Simulation summary

crystal  space group  case  functional  volume [Å³ per atom]
tetragonal AsB$_2$Sb  P$\bar{4}$m2  (001) biaxial strain, ε = +1%  WC  16.3
cubic sodium lanthanum titanium oxide NaLaTi$_2$O$_6$  Fm$\bar{3}$m  pressurized to 6 GPa  SevenNet-0 (machine-learned potential)  11.5